Simulation summary

The reaction AsH3(g) → AsH2* + H* (dissociative adsorption) at the two atoms of one dimer (bare Si and bare Si) on clean Si0.5Ge0.5(001)-2×1, strained to the lattice of Si (−2.0%) (2.36 nm² cell) was studied in transition-state theory on rev-vdW-DF2//r²SCAN+rVV10 (remark: r2SCAN+rVV10 missed its lab check on barriers; one random arrangement of the alloy), where its log10 of the rate constant in s⁻¹ from the adsorbed state at 800 °C equals 9.4 and its log10 of the rate constant in s⁻¹ from the adsorbed state at 1000 °C equals 9.9.